Br6PbZr, isolated sheet, biaxial strain ε_∥ = -1.5%
functional: DFT (LDA)
electron affinity (EA): 4.34 eV

As, sheet, +2% uniaxial strain in its plane, at right angles to a shortest lattice vector
functional: DFT (PBEsol)
electron affinity (EA): 3.86 eV

ordered InSe0.5S0.5, isolated sheet
functional: DFT (r2SCAN)
remark: doubtful
electron affinity (EA): 4.43 eV

ordered GeTe0.5Se0.5, isolated sheet, uniaxial Δa/a_0 = +2%, with a the shortest lattice vector
functional: RPBE
remark: doubtful
electron affinity (EA): 3.54 eV

BiInBr6, sheet, +1.2% biaxial strain in its plane
functional: DFT (PBEsol)
electron affinity (EA): 4.19 eV

thallium gallium telluride (TlGaTe2), isolated sheet
functional: PBE+D3
remark: doubtful
electron affinity (EA): 4.25 eV

InI, sheet, +0.8% biaxial strain in its plane
functional: HSEsol
electron affinity (EA): 2.61 eV

Hg2SnBr6, sheet
functional: hybrid DFT (HSE06)
electron affinity (EA): 4.63 eV

Bi2Te3, sheet
functional: optB88-vdW
electron affinity (EA): 4.62 eV

ordered MoSe0.5Te1.5, isolated sheet, in-plane uniaxial ε = -0.5%, ⊥ shortest lattice translation
functional: DFT (PBEsol)
remark: doubtful
electron affinity (EA): 3.63 eV

SSeW, isolated sheet
functional: DFT (r2SCAN)
remark: doubtful
electron affinity (EA): 3.28 eV

GeSSe, isolated sheet
functional: DFT (r2SCAN)
remark: doubtful
electron affinity (EA): 5.93 eV

indium monosulfide (InS), isolated sheet, biaxial strain ε_∥ = +1%
functional: HSE06@PBE
electron affinity (EA): 3.48 eV

gallium(II) sulfide (GaS), isolated sheet
functional: DFT (PBEsol)
electron affinity (EA): 3.65 eV

SnGeTe2, sheet
functional: DFT (PBE)
remark: doubtful
electron affinity (EA): 3.13 eV

chromium sulfur bromide (CrSBr), isolated sheet, in-plane uniaxial ε = -2.4%, ⊥ shortest lattice translation
functional: PBEsol+U
electron affinity (EA): 5.81 eV

molybdenum disulphide (MoS2), isolated sheet, constrained to the MoSe2 lattice
functional: hybrid DFT (HSE06)
electron affinity (EA): 4.66 eV

antimony(III) telluride (Sb2Te3), isolated sheet
functional: DFT (PBE)
electron affinity (EA): 4.33 eV

ordered GaTe0.5Se0.5, isolated sheet
functional: r2SCAN+D3(BJ)
remark: doubtful
electron affinity (EA): 3.60 eV

BiSScTe2, isolated sheet, biaxial strain ε_∥ = +1%
functional: DFT (r2SCAN)
remark: doubtful
electron affinity (EA): 5.17 eV

Sb2SnTe4, isolated sheet, biaxial strain ε_∥ = +1%
functional: PBE+SOC
electron affinity (EA): 4.47 eV

CrPSe4, sheet, +1.5% biaxial strain in its plane
functional: DFT (PBEsol)
electron affinity (EA): 5.17 eV

ordered TlCl0.5I0.5, isolated sheet
functional: DFT (PBE)
remark: doubtful
electron affinity (EA): 2.83 eV

Ge2SSe, sheet, +4% uniaxial strain along a shortest lattice vector, other dimensions held
functional: DFT (LDA)
electron affinity (EA): 3.76 eV

PdPtS2Se2, isolated sheet, uniaxial Δa/a_0 = +2.25%, with a the shortest lattice vector
functional: SCAN
electron affinity (EA): 4.23 eV

ordered W0.5Mo0.5Se2, isolated sheet, biaxial strain ε_∥ = +3%
functional: DFT (PBEsol)
electron affinity (EA): 4.09 eV

AlP, sheet
functional: DFT (PBEsol)
electron affinity (EA): 3.30 eV

titanium(IV) sulfide (TiS2), isolated sheet, constrained to the ZrS2 lattice
functional: hybrid DFT (HSE06)
electron affinity (EA): 5.40 eV

zirconium(IV) sulfide (ZrS2), isolated sheet
functional: HSE06@PBE
electron affinity (EA): 4.80 eV

HfI2Te2, isolated sheet
functional: DFT (PBEsol)
electron affinity (EA): 4.22 eV

hafnium ditelluride (HfTe2), isolated sheet
functional: DFT (r2SCAN)
electron affinity (EA): 4.74 eV

GaIn5Se6, isolated sheet
functional: DFT (LDA)
remark: doubtful
electron affinity (EA): 4.45 eV